First-principles data

amorphous form of InGaZnO₄, O atom (bonded to 2 In and 1 Ga; 1.74 Å from the defect) at interstitial H (charge +1; as a hydroxyl; nearest metals In at 2.5 Å, Ga at 2.6 Å, Ga at 2.7 Å, Zn at 2.7 Å and In at 3.0 Å) | DFT-r2SCAN (remark: such values missed their lab check; a learned potential made the glass) | C_Q(¹⁷O) 3.35 MHz | quadrupole asymmetry parameter η 0.34